Simulation summary

Within HSE06 hybrid DFT, interstitial Fe in α-Al2O3 [R-3c] (charge +3, spin 1/2, about Ci symmetry, nucleus: O with 1 Fe at 1.89 Å and 4 Al at 1.90 to 2.14 Å, 1.89 Å from the atom with the most spin, mean of 2 alike) is found to have a principal component of A(¹⁷O) with the smallest absolute value of -0.30 MHz, an intermediate-magnitude principal value of the ¹⁷O hyperfine tensor of 4.06 MHz, a ¹⁷O HFC principal value Aii (greatest in magnitude) of -6.14 MHz and a core-polarization contribution to the ¹⁷O isotropic hyperfine coupling constant of -0.75 MHz.